{"compound": "MnCoSn2O6", "space_group": "R3", "system": "-3% biaxial strain in the (0001) plane", "method": "CHGNet 0.3.0 (machine-learned potential)", "remark": "not the ground state", "strain energy per atom [meV atom⁻¹]": 11.88, "avg. in-plane stress (+ = tension) [GPa]": -5.319}